a-InGaZnO4 obtained at a quenching rate of 270 K ps⁻¹, O atom (bonded to 2 In and 1 Ga; to 2 In and 2 Ga without the defect; 3.14 Å from the defect) at an O vacancy holding two H (charge 0; as two H on metals; the missing O was bonded to 1 In, 1 Ga and 2 Zn; nearest metals Ga at 1.9 Å, Zn at 2.1 Å, Zn at 3.1 Å, In at 3.3 Å and In at 3.4 Å) / LAK on r2SCAN geometries (remark: such values missed their lab check; a learned potential made the glass; includes a lasting rearrangement of the glass) / ¹⁷O quadrupole coupling C_Q (eQV_zz/h) 4.40 MHz